Computed values

the sublimation 1/2 Ga2(C4H11OSi)2(CH2SiMe3)4(s) → GaC12H33OSi3(g) (C4H11OSi has SMILES C[Si](C)(C)C[O-], CH2SiMe3 has SMILES C[Si](C)(C)[CH2-]), molecular crystal, space group P-1, 2 formula units per primitive cell
functional: rev-vdW-DF2
remark: this method missed its lab check on differences between like compounds
zero-point energy change on sublimation: -6.1 kJ mol⁻¹

solid W(C5H4tBu)2H2, molecular crystal, space group P-1, 2 formula units per primitive cell, hypothetical packing copied from the Mo analogue
functional: rev-vdW-DF2
remark: this method missed its lab check on differences between like compounds
zero-point energy change on sublimation: -3.6 kJ mol⁻¹